Simulation summary

ε1-Cu3Ge (Pmmn), +2% uniaxial strain along [100] by WC => density of states within about 0.2 eV of the Fermi level 0.270 states/eV per atom